hexagonal Dy8MnGa3 (space group P63mc)
functional: PBE
formation energy: -0.31 eV/atom

BaSrF4 (space group P4/nmm), +1% biaxial strain in the (001) plane
functional: RPBE
calculated band gap: 7.13 eV

tetragonal ThTc2Si2 (space group I4/mmm), (001) in-plane biaxial strain of -1.6%
functional: optB86b-vdW
volume: 17.5 Å³/atom

rhombohedral PbTiSb2 (space group R3m), [0001] axis strained uniaxially by -2.4%
functional: PBE
volume: 36.4 Å³/atom